First-principles data

bare TiN(100), reaction [C4H7O]* + Mo(NtBu)2(NMe2)2 → NMe2* + [C4H7O]Mo(NtBu)2(NMe2)* (Mo(NtBu)2(NMe2)2 = bis(tert-butylimido)bis(dimethylamido)molybdenum) at a full inhibitor layer of butanal (bound by butanal → C4H7O* + ½ H2; 5.6 per nm²), less one molecule per cell,, 1.78 nm² cell
functional: r²SCAN+rVV10
remark: an unconfirmed saddle
net Bader charge of the reacting Ti atom at the TS: 1.96 e
net Bader charge of the reacting O atom at the TS: -1.26 e
net Bader charge of the reacting Mo atom at the TS: 2.17 e
net Bader charge of the reacting N atom at the TS: -1.16 e